bismuthinite (Bi₂S₃) (#62); r2SCAN+rVV10 shifted to the HSE06 gap; long-wavelength index of refraction: 3.43; ion-clamped dielectric constant: 11.7; refractive index at a wavelength of 589 nm: 4.15; long-wavelength Δn: 0.284; birefringence at 589 nm: 0.537; direct absorption edge (α = 1 μm⁻¹): 2.17 eV; vs expt.: electronic permittivity = 10.9 (orthorhombic)